1. monoclinic hafnium oxide (P2_1/c), N_O-Ta_Hf complex, charge +1, spin 1/2, on the O site with 3 Hf at a mean 2.08 Å, about C1 symmetry, nucleus: O with 1 Ta at 2.17 Å and 3 Hf at 2.18 to 2.29 Å, 2.85 Å from the atom with the most spin: PBEsol on HSE06 geometries (remark: this charge is never the stable one) isotropic ¹⁷O HFCC -5.64 MHz, axial component of the ¹⁷O hyperfine tensor, (A∥ − A_iso)/2 -4.19 MHz, ¹⁷O nuclear quadrupole coupling e²Qq/h -1.61 MHz, Voronoi spin population of the atom 0.026 electrons
2. corundum (alumina), Ge_Al-Zr_Al complex, charge +1, spin 1/2, about C3 symmetry, nucleus: O with 2 Al at 1.82 to 1.83 Å and 1 Zr at 2.08 Å, 2.34 Å from the atom with the most spin, mean of 3 alike: r2SCAN on HSE06 geometries (remark: this charge is never the stable one; in a test radical the isotropic part was over 25% off the all-electron value) isotropic ¹⁷O HFCC -77.9 MHz, axial component of the ¹⁷O hyperfine tensor, (A∥ − A_iso)/2 -19.9 MHz
3. monoclinic zirconia (P2_1/c), Au_Zr defect, charge -2, spin 1/2, about C1 symmetry, nucleus: O with 2 Zr at 1.98 to 2.12 Å and 1 Au at 2.06 Å, 2.06 Å from the atom with the most spin: DD-PBE0 on HSE06 geometries isotropic ¹⁷O HFCC -59.1 MHz, axial component of the ¹⁷O hyperfine tensor, (A∥ − A_iso)/2 -14.6 MHz, ¹⁷O nuclear quadrupole coupling e²Qq/h -4.12 MHz, Voronoi spin population of the atom 0.090 electrons